{"formula": "gaseous ZrCp(NH2)", "case": "name: amido(cyclopentadienyl)zirconium", "xc": "PBE0-D3(BJ)//ωB97X-D3(BJ)", "remark": "not checked against measurements; a ground state's spin is unsure", "EA_adiab [eV]": 0.28, "vertical detachment energy (VDE) of the anion [eV]": 0.30}
{"formula": "gaseous Si(iPr)3", "case": "name: triisopropylsilicon", "xc": "PBE0-D3(BJ)//ωB97X-D3(BJ)", "remark": "this method's mean absolute error is over its lab check's limit", "EA_adiab [eV]": 0.91}
{"formula": "gaseous MoMe(CO)", "case": "name: carbonyl(methyl)molybdenum", "xc": "B2GP-PLYP-D3(BJ)//ωB97X-D3(BJ)", "remark": "not checked against measurements; a ground state's spin is unsure", "EA_adiab [eV]": 0.80, "vertical detachment energy (VDE) of the anion [eV]": 1.09}
{"formula": "gaseous AlMe(OCH2CF3)", "case": "name: methyl(2,2,2-trifluoroethoxo)aluminium", "xc": "ωB97M-V//ωB97X-D3(BJ)", "remark": "not checked against measurements", "EA_adiab [eV]": 1.53}